Cd$_{11}$IrTe$_{16}$Zn$_4$ [I-42m] / r²SCAN+rVV10 / volumetric mass density: 5.98 g/cm3 / energy relative to competing phases: 86 meV/atom / cohesive energy per atom: 2.58 eV atom⁻¹
L21 AlTiZr$_2$ / r²SCAN / volumetric mass density: 5.30 g/cm3 / energy relative to competing phases: 69 meV/atom / cohesive energy per atom: 5.15 eV atom⁻¹ / electronic density of states at the Fermi level N(E$_F$): 0.76 per eV per atom
Bi$_{16}$O$_{48}$Sr$_7$Ti [C2/m] / HSE06 / volumetric mass density: 7.15 g/cm3 / energy relative to competing phases: 116 meV/atom
Nb$_2$Te$_6$Ti [C2/m] / rev-vdW-DF2 / volumetric mass density: 7.01 g/cm3 / energy relative to competing phases: 25 meV/atom / electronic density of states at the Fermi level N(E$_F$): 0.69 per eV per atom
In$_2$O$_6$SnZn [Ibca] / r²SCAN+rVV10 / volumetric mass density: 6.90 g/cm3 / energy relative to competing phases: 27 meV/atom / cohesive energy per atom: 4.60 eV atom⁻¹
Cu$_3$La$_3$Ni$_2$ [Cmcm] / r²SCAN / volumetric mass density: 7.20 g/cm3 / energy relative to competing phases: 4 meV/atom / cohesive energy per atom: 4.32 eV atom⁻¹ / electronic density of states at the Fermi level N(E$_F$): 0.63 per eV per atom
Sm$_2$Te$_3$ [Pnma] / r²SCAN / volumetric mass density: 7.10 g/cm3 / energy relative to competing phases: -59 meV/atom; vs observed: density 7.31 g/cm³ (orthorhombic)
Nb3W [Fm-3m] / r²SCAN+rVV10 / volumetric mass density: 11.16 g/cm3 / energy relative to competing phases: 10 meV/atom / cohesive energy per atom: 7.20 eV atom⁻¹ / electronic density of states at the Fermi level N(E$_F$): 1.05 per eV per atom
CdBeSi2P4 [I-4] / r²SCAN+rVV10 / volumetric mass density: 3.34 g/cm3 / energy relative to competing phases: 46 meV/atom / cohesive energy per atom: 3.95 eV atom⁻¹
rosiaite-type CaO$_6$Sb$_2$ / r²SCAN / volumetric mass density: 5.24 g/cm3 / cohesive energy per atom: 4.76 eV atom⁻¹
Hf$_4$S [P2/c] / r²SCAN / volumetric mass density: 11.75 g/cm3 / energy relative to competing phases: 79 meV/atom / cohesive energy per atom: 6.36 eV atom⁻¹ / electronic density of states at the Fermi level N(E$_F$): 0.52 per eV per atom
ZrAu2Cd [Fm-3m] / r²SCAN / volumetric mass density: 13.04 g/cm3 / energy relative to competing phases: -24 meV/atom / cohesive energy per atom: 3.89 eV atom⁻¹ / electronic density of states at the Fermi level N(E$_F$): 0.39 per eV per atom
Ca$_2$Pt$_2$Sb [C2/c] / r²SCAN / volumetric mass density: 8.82 g/cm3 / energy relative to competing phases: 22 meV/atom / cohesive energy per atom: 4.69 eV atom⁻¹ / electronic density of states at the Fermi level N(E$_F$): 0.39 per eV per atom
La2Si5 [Cmmm] / r²SCAN+rVV10 / volumetric mass density: 4.55 g/cm3 / energy relative to competing phases: 217 meV/atom / cohesive energy per atom: 5.06 eV atom⁻¹ / electronic density of states at the Fermi level N(E$_F$): 0.36 per eV per atom
CaEuN$_2$ [C2/m] / r²SCAN+rVV10 / volumetric mass density: 5.55 g/cm3 / energy relative to competing phases: 30 meV/atom / cohesive energy per atom: 4.57 eV atom⁻¹ / electronic density of states at the Fermi level N(E$_F$): 0.57 per eV per atom
N$_2$WZr [Pnma] / r²SCAN / volumetric mass density: 11.38 g/cm3 / cohesive energy per atom: 6.99 eV atom⁻¹ / electronic density of states at the Fermi level N(E$_F$): 0.32 per eV per atom